DFT results

With r²SCAN, we obtain for Y3IrGe2 (Pnma, orthorhombic) a largest atomic moment of 0.05 μB, a magnetisation of 0.03 T, a size of the spin polarisation at Fermi level of 44 % and a lead of parallel spins over the best other order of 4 meV per magnetic atom.